DFT results

1. Sr4Sn11IrO16 in P1: r2SCAN K_0 38 GPa